Computed values

According to r²SCAN+rVV10 and r²SCAN, monoclinic Cs2SnSe3 (cesium tin selenide) (C2/m) has a strongest infrared line of 227 cm-1, a strongest infrared line's intensity of 144 km/mol, a total infrared intensity of 590 km/mol and a highest polar longitudinal frequency of 283 cm-1.
At the r²SCAN+U and HSE06 level, monoclinic Ca2SnVO6 (calcium tin vanadium oxide) (P2_1/c) shows a strongest infrared line of 379 cm-1, a strongest infrared line's intensity of 1137 km/mol, a total infrared intensity of 11710 km/mol and a highest polar longitudinal frequency of 771 cm-1.
According to r²SCAN+rVV10 and r²SCAN, orthorhombic CsCuZrSe3 (cesium copper zirconium selenide) (Cmcm) has a strongest infrared line of 99 cm-1, a strongest infrared line's intensity of 1032 km/mol, a total infrared intensity of 2527 km/mol and a highest polar longitudinal frequency of 248 cm-1.
According to PBEsol+U, tetragonal Y2Mo2O7 (yttrium molybdenum oxide) (I4_1/a) has a strongest infrared line of 382 cm-1, a strongest infrared line's intensity of 2816 km/mol, a total infrared intensity of 12956 km/mol and a highest polar longitudinal frequency of 687 cm-1.
According to r²SCAN+U and HSE06, Ba4MnRuO8 (Cmmm) has a strongest infrared line of 439 cm-1, a strongest infrared line's intensity of 2452 km/mol, a total infrared intensity of 14595 km/mol and a highest polar longitudinal frequency of 641 cm-1.
At the DFT-r2SCAN level, Al2GeO5 (Pnnm) shows a strongest infrared line of 550 cm-1, a strongest infrared line's intensity of 977 km/mol, a total infrared intensity of 5664 km/mol and a highest polar longitudinal frequency of 937 cm-1.
At the r²SCAN+rVV10 and r²SCAN level, SrLaAuSe2S (Cmcm) shows a strongest infrared line of 133 cm-1, a strongest infrared line's intensity of 322 km/mol, a total infrared intensity of 1694 km/mol and a highest polar longitudinal frequency of 249 cm-1.
According to DFT-r2SCAN, tetragonal Zr2NiRuSb2 (zirconium nickel ruthenium antimonide) (I-42d) has a strongest infrared line of 216 cm-1, a strongest infrared line's intensity of 761 km/mol, a total infrared intensity of 2559 km/mol and a highest polar longitudinal frequency of 261 cm-1.
According to DFT-r2SCAN, orthorhombic AgScSe2 (silver scandium selenide) (P2_12_12_1) has a strongest infrared line of 179 cm-1, a strongest infrared line's intensity of 455 km/mol, a total infrared intensity of 1862 km/mol and a highest polar longitudinal frequency of 277 cm-1.
According to r²SCAN+U and HSE06, monoclinic Ba1 Mn2 O14 Si4 Sr2 (C2) has a strongest infrared line of 1016 cm-1, a strongest infrared line's intensity of 1808 km/mol, a total infrared intensity of 16765 km/mol and a highest polar longitudinal frequency of 1086 cm-1.
At the r²SCAN and HSE06 level, rhombohedral GdAlO3 (gadolinium aluminum oxide) (R-3c) shows a strongest infrared line of 450 cm-1, a strongest infrared line's intensity of 1945 km/mol, a total infrared intensity of 4339 km/mol and a highest polar longitudinal frequency of 776 cm-1.
At the r²SCAN+U level, YCoO3 (Pnma) shows a strongest infrared line of 529 cm-1, a strongest infrared line's intensity of 637 km/mol, a total infrared intensity of 3950 km/mol and a highest polar longitudinal frequency of 693 cm-1.